DFT results

| crystal | symmetry | method | remark | formation energy [eV atom⁻¹] |
|---|---|---|---|---|
| Ti2CuAlPt | #38 | r2SCAN | doubtful: it includes the strain energy of another functional's geometry | -0.56 |